| crystal | space group | system | functional | remark | result |
|---|---|---|---|---|---|
| Ni5O4(AsO4)2 | C2/m | (010) surface, ending in Ni2O4 over NiO4As2 | r²SCAN | - | μ_loc (topmost Ni atoms) 1.56 μB |
| tetragonal Fe2NdSi2(001) | I4/mmm | terminated by half a layer of Nd over Si | r²SCAN | 4f moments left out | μ_loc (topmost Fe atoms) 2.64 μB |
| cubic Co7Sc4Ge6(100) | Im-3m | terminated by half a layer of Sc4Co2 over Ge | r²SCAN | - | μ_loc (topmost Co atoms) 1.68 μB |
| orthorhombic nickel orthovanadate(010) | Cmce | terminated by half a layer of O over NiVO2 | r2SCAN+U | - | μ_loc (topmost Ni atoms) 1.57 μB |
| Cu2FeGeSe4 | I-42m | (001) surface, ending in half a plane of Cu over 2 Se | r²SCAN | - | μ_loc (topmost Fe atoms) 3.31 μB |
| monoclinic FeBiCa2O6(110) | C2/m | terminated by half a layer of Bi over O | r2SCAN+U | - | μ_loc (topmost Fe atoms) 3.23 μB |
| tetragonal Cu5La5O13(100) | P4/m | terminated by half a layer of La over CuO | r²SCAN | - | μ_loc (topmost Cu atoms) 0.36 μB |
| EuPdCd | Pnma | (210) surface, ending in Pd over Eu | r²SCAN | - | μ_loc (topmost Eu atoms) 6.88 μB |
| monoclinic Au2CuF8(010) | P21/c | terminated by F over Au | r²SCAN | - | μ_loc (topmost Cu atoms) 0.76 μB |
| orthorhombic MoNbO4(111) | Cmmm | terminated by 2 O over NbMo | r2SCAN+U | - | μ_loc (topmost Mo atoms) 1.59 μB |
| hexagonal indium manganite(11-20) | P63cm | terminated by Mn3O5 over O | r2SCAN+U | - | μ_loc (topmost Mn atoms) 3.19 μB |
| Li2Cu2TeO6 | C2/m | (001) surface, ending in half a plane of Li over 2 O, pattern: 2 of 2 that end so | r²SCAN | - | μ_loc (topmost Cu atoms) 0.65 μB |
| hexagonal MnNbSi(10-10) | P-62m | terminated by Nb over Si | r²SCAN | - | μ_loc (topmost Mn atoms) 3.59 μB |
| tetragonal FeCa2O3Cl(100) | P4/nmm | terminated by FeCa2O3Cl over FeCa2O3Cl | r2SCAN+U | - | μ_loc (topmost Fe atoms) 3.70 μB |
| CdI2-type titanium dichloride(0001) | P-3m1 | terminated by Cl over Ti | r2SCAN+U+rVV10 | - | μ_loc (topmost Ti atoms) 1.54 μB |
| tetragonal V2TiN(001) | P4/nmm | terminated by TiN over V | r²SCAN | - | μ_loc (topmost V atoms) 1.15 μB |